1. glassy GeSe, reaction Ge-Ge + NH3 → Ge-NH2 + H-Ge of one molecule with one Ge-Ge bond, representative site, Ge–Ge bond 2.6 Å, attacked Ge bound to 3 Se and 1 Ge, leaving Ge bound to 2 Se and 1 Ge at 94° and 103° to the bond: r²SCAN+rVV10 (remark: a learned potential made the glass; other bonds change too) ΔE_ZPE (free gas + empty glass → pre-reactive complex) 0.12 eV